Simulation summary

compound & space group & system & functional & remark & E_f [eV per atom] & experimental value \\
\hline
AlNbO4 & P21/c & - & r2SCAN & - & -2.90 & - \\
MgPbSSe & R3m & - & PBE & - & -0.89 & - \\
AuScHf2O6 & Pmm2 & - & PBEsol & - & -2.76 & - \\
BiGa2N3 & P3m1 & - & PBE & - & 0.16 & - \\
PbCrO4 & Pnma & - & PBEsol & - & -1.71 & PbCrO4 (P21/c): formation enthalpy -930.9 kJ/mol, or -1.608 eV/atom (298.15 K) \\
Ca3Zn2O5 & R-3m & - & PBEsol & - & -2.33 & - \\
CoNi3Si4 & R3 & - & r2SCAN & doubtful: it includes the strain energy of another functional's geometry & -0.42 & - \\
Hf2ZrC3 & Cmcm & - & PBE & - & -0.98 & - \\
Ga2SeTe2 & - & sheet & MS2 & - & -0.26 & - \\
PbTi3O8 & Cmmm & - & PBEsol & - & -2.51 & - \\
Y2ZnSe4 & Fd-3m & - & revPBE & doubtful: it includes the strain energy of another functional's geometry & -1.50 & - \\
TiSn2Te6 & P-3m1 & - & PBE+D3(BJ) & - & -0.28 & - \\
NiNbSi2 & Pmmm & - & PBEsol & - & -0.44 & - \\
BaPbTi2O6 & Amm2 & - & SevenNet-l3i5 (machine-learned potential) & - & -2.70 & - \\
Li2Co3SbO8 & R-3m & - & PBE & doubtful: it includes the strain energy of another functional's geometry & -1.33 & - \\
Ta5HfC3Si3 & Cm & - & PBE & doubtful: it includes the strain energy of another functional's geometry & -0.45 & - \\